monoclinic ZrO2 (#14), Nb_Zr–La_Zr, charge -1, spin 1/2, about C1 symmetry, nucleus: O with 3 Zr at 2.08 to 2.35 Å, 1 Nb at 2.25 Å and 1 O at 2.39 Å, 2.25 Å from the atom with the most spin | PBEsol on HSE06 geometries | isotropic hyperfine interaction with the oxygen-17 nucleus: 0.49 MHz | axial component of the ¹⁷O hyperfine tensor, (A∥ − A_iso)/2: -3.04 MHz | site spin magnetisation (Voronoi-cell integration): 0.030 electrons
the aqueous cleavage of the Si-H bond of Si(SiH3)3-H (a cluster model of silicon) by F⁻, 2 further explicit waters, etchant at 1 mol/L, associative path | DLPNO-CCSD(T)/CBS//B3LYP-D4 plus ωB97M-V/SMD solvation (remark: this method missed its lab check; the change with temperature is unreliable) | lg(k/s⁻¹) per bond from Eyring theory at 80 °C and c(etchant) = 1 mol/L: -4.6
the gas-phase ligand exchange SiH2F2 + SiH4 → SiH3F + SiH3F | PBE0-D3(BJ)//ωB97X-D3(BJ) (remark: not checked against measurements) | enthalpy change of the reaction at 298 K: 27.7 kJ/mol
diamond-cubic Ge (Fd-3m), In on Ge's site next to interstitial Li, at the measured lattice, charge 0, C3v symmetry, local vibrational mode: the 2nd highest of 2, 2-fold degenerate | RPBE | ω_harm (64-site cell, 1 k-point): 348 cm⁻¹
MgO, Cd_Mg center, total magnetic moment 1 μB for q = +1 and 0 μB for q = 0 | r²SCAN (remark: one charge would lose its carrier to a band; from an extrapolated curve; such values missed their lab check) | Franck–Condon relaxation energy in charge state +1 after a vertical transition from charge state 0: 0.64 eV | dimensionless Huang–Rhys coupling constant S for the defect relaxing in charge state +1 from its charge 0 geometry: 8.8
monoclinic HfO2 (#14), Sc_Hf–C_O, charge 0, spin 1/2, on the O site with 3 Hf at a mean 2.08 Å, about C1 symmetry, nucleus: Sc with 6 O at 2.11 to 2.22 Å and 1 C at 2.29 Å, part of the defect, 2.29 Å from the atom with the most spin | r²SCAN on HSE06 geometries | site spin magnetisation (Voronoi-cell integration): 0.010 electrons
the aqueous cleavage of the Si-O bond of Si(OH)3-OH by water (helped by NH4⁺), 3 further explicit waters, etchant at 1 mol/L, associative path | LC-ωPBE-D3(BJ)/SMD//B3LYP-D4 (remark: this method missed its lab check; the change with temperature is unreliable) | lg(k/s⁻¹) per bond from Eyring theory at 80 °C and c(etchant) = 1 mol/L: -2.2
amorphous In-Ga-Zn oxide (In:Ga:Zn = 1:4:1), Ga atom (bonded to 4 O at 1.82 to 1.88 Å) (the 3rd highest in coupling of 3 such), defect-free, quenched sample 4 | LAK on r²SCAN geometries (remark: such values missed their lab check; a learned potential made the glass) | ⁷¹Ga C_Q: 14.3 MHz